AgF6Pt (P-31c), neutral Ag vacancy, 48-atom cell, from the pure elements; HSE06 (remark: doubtful: it includes the strain energy of another functional's geometry); E_form: 3.19 eV
Te12Th7 (P-6), neutral Te vacancy (site 1 of 4), 38-atom cell, Te-rich; PET-MAD-S 1.6 (machine-learned potential); E_form: 3.27 eV
CaIn12La3 (P4/mmm), neutral La vacancy (site 1 of 2), 32-atom cell, from the pure elements; r2SCAN; E_form: 3.11 eV
Cl6In2NaSc (R3), neutral native In interstitial, 30-atom cell, from the pure elements; PET-OMat-S (machine-learned potential); E_form: 1.21 eV